Simulation summary

[rev-vdW-DF2] YPdBC, (100) film, about 9 Å thick (on the ordered crystal's own axes), with Pt for the outermost Pd: workfunction = 4.18 eV
[DFT (r2SCAN)] Mg3Ge2 [P4_32_12]: density of states N(E) averaged over approximately E_F ± 0.4 eV = 0.270 states/eV per atom
[HSE03] manganese ditelluride [P-3m1], Ti at the Mn position, 1 in 9 (remark: doubtful: the k-mesh, or the interpolation on it, may be too coarse): net μ_spin per cell = 26.02 μ_B
[r2SCAN+rVV10] NbCoP [Pnma]: density of states N(E) averaged over approximately E_F ± 0.4 eV = 0.683 states/eV per atom